First-principles data

8-cation-layer unsupported (100) slab of anatase TiO2 (space group I41/amd), 2×1 cell, with 3 × (O added as a peroxide) on each face per 72 Å² cell; r2SCAN+rVV10 (remark: not checked against measurements; the k-mesh can miss a band edge); EA (bulk band edge, mean of both faces) 5.10 eV
(Be, Zr) co-doped layered hexagonal GaN with 8.33% Be and 8.33% Zr on the cation sites, layers held flat, stress-free, one quasi-random Ga40Be4Zr4N48 cell; LDA (remark: not checked against measurements); lattice constant a 3.276 Å; c-axis lattice parameter 4.711 Å
cubic boron monoarsenide (F-43m), Au in an interstitial position; HSE06 (remark: a lower state may be missing; spin-orbit coupling matters here, and is left out; less sure for a partly filled d or f shell; a charge may not be stable; this method missed its lab check); (0/+1) level relative to the valence band maximum 1.38 eV; (0/+1) level's depth below the conduction band minimum 0.45 eV
Ru(0001), with a quarter layer of O in hcp hollows (2×2), band of the C-H stretch of CH3 bonded to Al and Ru (the lower in wavenumber of 2 such; one mode per cell) at the reacting site after the step AlMe3 → AlMe2* + Me*, 1.0 nm² cell; r2SCAN+rVV10 (remark: the product may have lower forms); average length of the stretching bonds 1.106 Å; k∥ (Cartesian, interatomic, along the bond) 25.8 eV/Å²
Al2O3-on-Al0.25Ga0.75N heterostructure with (0001) substrate orientation, O atom (bonded to 3 Al at 1.79 to 1.83 Å; 3.2 Å from the defect's centre; 2.9 Å into the amorphous Al2O3 from the interface at the Ga face (0001) of Al0.25Ga0.75N) at a Ga dangling bond (backed by three N) with added F (charge 0; 0.2 Å into the Al0.25Ga0.75N from the interface at the Ga face (0001) of Al0.25Ga0.75N) in a stack; r2SCAN ΔSCF on HSE06 geometries (remark: atoms' shifts narrowly missed their lab check; one small model of the interface; the glass has partly ordered); change in the same atom's O 1s binding energy on introducing the defect -0.28 eV
amorphous indium gallium oxide with an atomic In:Ga ratio of 1:5, O atom (bonded to 2 In and 1 Ga; 3.27 Å from the defect) at an O vacancy (charge +2; the missing O was bonded to 3 Ga; nearest metals Ga at 2.2 Å, Ga at 2.3 Å, Ga at 2.3 Å, Ga at 3.4 Å and In at 3.4 Å); r2SCAN (remark: such values missed their lab check; a learned potential made the glass; the sign means little, as η is near 1); ¹⁷O QCC (C_Q) 5.37 MHz; electric-field-gradient (EFG) asymmetry η 0.94
regular Ge-Ge bond with an added H atom near the nitrided GeO2/Ge(001) interface, 1.1 Å into the Ge from interface 2; HSE06 (remark: one site in one model; the passivant doesn't stay bonded at the defect; the defect moves or rebonds away from this site; its depth differs with its charge; not checked against measurements); binding energy relative to interstitial H at a depth of 7.2 Å in the Ge (positive if bound) with the Fermi level at the Ge conduction band minimum 1.20 eV
bare tetragonal W2N(001), of the β-Mo2N type, ordered monolayer of the thiol C8H18S (R-SH → RS* + ½ H2, R = octyl), 5.46 molecules per nm², 1 per cell; rev-vdW-DF2 (remark: this kind of calculation missed its lab check; such tilts were far too large); tail-group tilt (from surface normal) 22 degrees